DFT results

ZnS (P3m1) (+2.4% biaxial strain in the (0001) plane) was studied in r2SCAN, where its strain normal to the (0001) plane equals -1.407 %. Ta₂InAl (I4̄m2) was studied in r2SCAN, where its phonon-limited resistivity at 300 K equals 31.2 μΩ cm. La3Ni2Au (P4/mmm) was studied in BEEF-vdW, where its formation energy equals -0.46 eV/atom. Within MACE-MPA-0 (machine-learned potential), ε-Cu3Sn (Pmmn) (+1.5% shear strain between [010] and [100]) is found to have an energy relative to the unstrained cell of 0.410 meV/atom and a shear stress of 0.607 GPa. In2Ga2AlAs5 (Imm2) was studied in r2SCAN+D3(BJ)-ATM, where its volume equals 24.6 Å³/atom. Within r2SCAN, CrHfAs₂ (P3̄m1) (-1% biaxial strain in the (0001) plane) is found to have a volume of 18.3 Å³/atom. LiSiNO (R3m) was studied in SCAN+rVV10 (remark: doubtful), where its hole mass (harmonic mean over directions) equals 1.815 m_e. Within PBEsol, TiTaHfRu₃ (P3m1) is found to have an elastic constant C33 of 358.1 GPa, an elastic constant C44 of 100.0 GPa, a Drude plasma energy (mean over directions) of 4.321 eV, a Drude plasma energy (in the basal plane) of 4.179 eV, a Drude plasma energy (along c) of 4.590 eV and a resistivity times mean free path, ρλ (mean over directions) of 13.23 10⁻¹⁶ Ω m². Within PBEsol, RuCo₃Al₄ (P4/mmm) (remark: without LO-TO splitting) is found to have a highest zone-center phonon frequency of 419 cm-1. L12 Pd₃Sn (Pm3̄m) (+2% biaxial strain in the (110) plane) was studied in rSCAN, where its energy relative to the unstrained cell equals 9.858 meV/atom and its mean in-plane stress, positive in tension equals 4.951 GPa. Ni₂AlSi (Fm3̄m) was studied in r2SCAN (remark: without LO-TO splitting), where its highest zone-center phonon frequency equals 343 cm-1. Within LDA, LiTlO (R3̄m) is found to have a volume of 14.2 Å³/atom. Within BEEF-vdW, Co₄Al₃Ge (P4/mmm) (-3% biaxial strain in the (001) plane) is found to have a net magnetic moment of 0.15 μB/atom. Within HLE16, KCdP (P-6m2) (remark: doubtful) is found to have a hole mass (harmonic mean over directions) of 0.271 m_e. Ti₂CoRuPt₂Al₂ (C222) was studied in LDA (remark: doubtful: it includes the strain energy of another functional's geometry), where its energy of mixing from TiCoPtAl and TiRuPtAl in the I-4m2 structure equals 32.21 meV/atom. Within SCAN+rVV10, Cd₂ZnSeSTe (Imm2) is found to have a computed band gap of 0.84 eV. V4SnN2O (P-6m2) (on the lattice of Ti4SnN2O) was studied in HSE06, where its density of states within about 0.2 eV of the Fermi level equals 0.553 states/eV per atom. HfPdPb (F4̄3m) was studied in HSE06, where its computed smallest direct gap equals 1.680 eV. BaHfSb₂ (R3̄m) was studied in HSE06, where its bulk modulus equals 53 GPa. BaMgPd₂Zn (I4̄m2) was studied in PET-MAD-S 1.6 (machine-learned potential), where its volume equals 21.9 Å³/atom. Within rVV10, CaZrTiPt₂ (I4̄m2) (remark: doubtful: it includes the strain energy of another functional's geometry) is found to have a formation energy of -0.76 eV/atom. NaLi₂V₃O₆ (Cm) (on the lattice of NaLi2Nb3O6) was studied in Hartree-Fock (remark: doubtful: the cells may be in different spin or electronic states, so their differences needn't come from the stated change), where its computed smallest direct gap equals 11.85 eV. Within PBEsol, Ga₄NSb₃ (Pmm2) is found to have a density of states within about 0.2 eV of the Fermi level of 0.126 states/eV per atom. CaSn₂S₃ (I4/mmm) was studied in r2SCANh (remark: doubtful), where its computed band gap equals 0.70 eV. V₂Si (I4/mcm) was studied in r2SCAN+SOC, where its volume equals 13.1 Å³/atom. YAlO3 (R-3c) (-1.2% biaxial strain in the (0001) plane) was studied in PBEsol, where its computed smallest direct gap equals 5.157 eV. Within PBEsol, Zn2Hg2SSeTe2 (Cmm2) is found to have a formation energy of -0.33 eV/atom. LaPdZn2Al (Imm2) was studied in PBEsol (remark: without LO-TO splitting), where its highest zone-center phonon frequency equals 271 cm-1. Within LDA, Ga3Bi3Te4Se2 (P-1) (remark: doubtful: it includes the strain energy of another functional's geometry) is found to have a formation energy of -0.22 eV/atom. Within r2SCAN, YAgO₂ (P6₃/mmc) (at 4 GPa) is found to have a change in volume of -3.244 %. Within HISS, Ti₃Pb (Cmcm) is found to have a density of states within about 0.4 eV of the Fermi level of 0.685 states/eV per atom. Zn₃S₂Se (P31m) was studied in r2SCAN, where its formation energy equals -0.94 eV/atom.